DFT results

Co (P6<sub>3</sub>/mmc, No. 194), (0001) cleavage through a layer of interstitial O, oxygen sheet concentration 4.78/nm², equivalent to 1 in every 4 primitive planar cells, neutral supercell, split at an interlayer distance of 1.98 Å and then relaxed, O on the exposed face; DFT (PBEsol); Bader charge on O -0.90 e; minimum O-Co distance 1.826 angstrom; O height above the topmost host atom 1.10 angstrom; magnetic moment on the O atom 0.11 μ_B
a-GaZnO (Ga:Zn = 1:2), Ga atom (with a share of the trapped electrons; neighbours O at 1.88, 2.06, 2.07 and 2.12 Å; nearest metal Zn at 2.47 Å; 1.58 Å from the defect) at an O vacancy (charge 0; the missing O was bonded to 1 Ga and 2 Zn; nearest metals Zn at 1.3 Å, Ga at 1.6 Å, Zn at 2.2 Å, Zn at 3.4 Å and Ga at 3.4 Å); LAK ΔSCF on r2SCAN geometries (remark: not checked against measurements; a learned potential made the glass); core-electron binding energy shift ΔCEBE of Ga 2p from the Ga mean in the defect-free film -0.19 eV